compound, space group, method, remark, highest Γ-point phonon frequency [1/cm]
In4GaP5, I-4, SevenNet-l3i5+D3(BJ) (machine-learned potential), without LO-TO splitting, 333